## triclinic Ir4P3N5 (space group P1)
DFT-r2SCAN results
calculated band gap: 0.38 eV

## Au2InSn (space group R3m), (11-20) surface, 4.0 Å film
DFT-HSE06 results
calculated band gap: 0.00 eV

## Rb2AgNbS4 (space group Fddd), (100) surface, 5.8 Å film
HSE12 results
calculated band gap: 1.31 eV

## orthorhombic Ta5W (010) surface (space group Cmmm), 20.8 Å slab
DFT-HSE06 results
calculated band gap: 0.00 eV